Calculated properties

| crystal | case | method | remark | result |
|---|---|---|---|---|
| gaseous GaEtCl | name: chloro(ethyl)gallium | binary-encounter-Bethe (BEB) theory on Hartree-Fock orbitals with an ωB97M-V threshold | this method missed its lab check | total electron ionization (EI) cross-section maximum 11.9 Å² |
| ferroelectric orthorhombic HfO2 | W_Hf, charge -3, spin 1/2, about C1 symmetry, nucleus: Hf with 8 O at 2.03 to 2.86 Å, 3.7 Å from the atom with the most spin | HSE | hardly checked against measurements for such a metal; the electron may be partly the host's own; the isotropic part lacks core polarization | smallest-magnitude principal value of the ¹⁷⁷Hf hyperfine tensor 15.9 MHz; intermediate-magnitude principal value of the ¹⁷⁷Hf hyperfine tensor 16.2 MHz; ¹⁷⁷Hf A-tensor eigenvalue of largest magnitude 18.2 MHz |